Simulation summary

We ran r2SCAN+U on AgCuO₂ in P2/m and found that its Ag 4d projected DOS at the Fermi level (states/eV per Ag atom) is 0.46, its Cu 3d projected DOS at the Fermi level (states/eV per Cu atom) is 0.091 and its O 2p projected DOS at the Fermi level (states/eV per O atom) is 0.38.
When IrPd₂In₃ in Cmmm is calculated with r2SCAN meta-GGA, the Ir 5d projected DOS at the Fermi level (states/eV per Ir atom) is 0.87, the Pd 4d projected DOS at the Fermi level (states/eV per Pd atom) is 0.25, the In 5s projected DOS at the Fermi level (states/eV per In atom) is 0.059 and the In 5p projected DOS at the Fermi level (states/eV per In atom) is 0.28.
When Y₇C₂Bi₃ in Cmmm is calculated with r2SCAN+rVV10, the Y 4d projected DOS at the Fermi level (states/eV per Y atom) is 0.80, the C 2p projected DOS at the Fermi level (states/eV per C atom) is 0.13, the Bi 6s projected DOS at the Fermi level (states/eV per Bi atom) is 0.026 and the Bi 6p projected DOS at the Fermi level (states/eV per Bi atom) is 0.11.
When PdPtSb in Pnma is calculated with r2SCAN meta-GGA, the Pd 4d projected DOS at the Fermi level (states/eV per Pd atom) is 0.33, the Pt 5d projected DOS at the Fermi level (states/eV per Pt atom) is 0.34, the Sb 5s projected DOS at the Fermi level (states/eV per Sb atom) is 0.083 and the Sb 5p projected DOS at the Fermi level (states/eV per Sb atom) is 0.48.
When Cr₂RhIr in Pmm2 is calculated with r2SCAN meta-GGA, the Cr 3d projected DOS at the Fermi level (states/eV per Cr atom) is 0.67, the Rh 4d projected DOS at the Fermi level (states/eV per Rh atom) is 0.56 and the Ir 5d projected DOS at the Fermi level (states/eV per Ir atom) is 0.52.
We ran r2SCAN meta-GGA on Pt₆Zn₈Al in R-3 and found that its Pt 5d projected DOS at the Fermi level (states/eV per Pt atom) is 0.25, its Zn 3d projected DOS at the Fermi level (states/eV per Zn atom) is 0.012 and its Al 3p projected DOS at the Fermi level (states/eV per Al atom) is 0.44.
We ran r2SCAN meta-GGA on SrCu2Ga2 in I4/mmm and found that its Sr 4d projected DOS at the Fermi level (states/eV per Sr atom) is 0.55, its Cu 3d projected DOS at the Fermi level (states/eV per Cu atom) is 0.11, its Ga 4s projected DOS at the Fermi level (states/eV per Ga atom) is 0.054 and its Ga 4p projected DOS at the Fermi level (states/eV per Ga atom) is 0.51.
We ran r2SCAN meta-GGA on Ni2TeSe in Amm2 and found that its Ni 3d projected DOS at the Fermi level (states/eV per Ni atom) is 0.60, its Te 5s projected DOS at the Fermi level (states/eV per Te atom) is 0.021, its Te 5p projected DOS at the Fermi level (states/eV per Te atom) is 0.40 and its Se 4p projected DOS at the Fermi level (states/eV per Se atom) is 0.32.
When Ba₂Zn₁₅Ga₂ in R-3m is calculated with r2SCAN meta-GGA, the Ba 5d projected DOS at the Fermi level (states/eV per Ba atom) is 0.43, the Zn 3d projected DOS at the Fermi level (states/eV per Zn atom) is 0.004, the Ga 4s projected DOS at the Fermi level (states/eV per Ga atom) is 0.019 and the Ga 4p projected DOS at the Fermi level (states/eV per Ga atom) is 0.17.
When Pt₂InGe₂ in C2/m is calculated with r2SCAN meta-GGA, the Pt 5d projected DOS at the Fermi level (states/eV per Pt atom) is 0.18, the In 5s projected DOS at the Fermi level (states/eV per In atom) is 0.084, the In 5p projected DOS at the Fermi level (states/eV per In atom) is 0.22, the Ge 4s projected DOS at the Fermi level (states/eV per Ge atom) is 0.043 and the Ge 4p projected DOS at the Fermi level (states/eV per Ge atom) is 0.15.
When Ag₂Au₉Ga₄ in P-3m1 is calculated with r2SCAN meta-GGA, the Ag 4d projected DOS at the Fermi level (states/eV per Ag atom) is 0.062, the Au 5d projected DOS at the Fermi level (states/eV per Au atom) is 0.11, the Ga 4s projected DOS at the Fermi level (states/eV per Ga atom) is 0.17 and the Ga 4p projected DOS at the Fermi level (states/eV per Ga atom) is 0.45.
We ran r2SCAN meta-GGA on Cr2MnSi in Immm and found that its Cr 3d projected DOS at the Fermi level (states/eV per Cr atom) is 0.58, its Mn 3d projected DOS at the Fermi level (states/eV per Mn atom) is 1.09 and its Si 3p projected DOS at the Fermi level (states/eV per Si atom) is 0.046.